First-principles data

L12 scandium trialuminide (single point on the r2SCAN geometry) was studied in RPA, where its cohesive energy equals 3.87 eV/atom.

Within r2SCAN+rVV10, green phase Gd-211 is found to have a cohesive energy of 6.22 eV/atom.

Within r²SCAN, Fe2BP3O12 (P6_3/m) is found to have a cohesive energy of 5.53 eV/atom.

Within r²SCAN, cadmium thioindate (Fd-3m) is found to have a cohesive energy of 3.33 eV/atom.

Within r2SCAN+rVV10, KSb5S8 (Pc) is found to have a cohesive energy of 3.31 eV/atom.

Within r2SCAN+rVV10, LuN (Fm-3m) is found to have a cohesive energy of 6.85 eV/atom.

Within r2SCAN+rVV10, AlB2-type CrB2 (P6/mmm) is found to have a cohesive energy of 5.81 eV/atom.

sillenite bismuth silicon oxide was studied in r²SCAN, where its cohesive energy equals 4.16 eV/atom.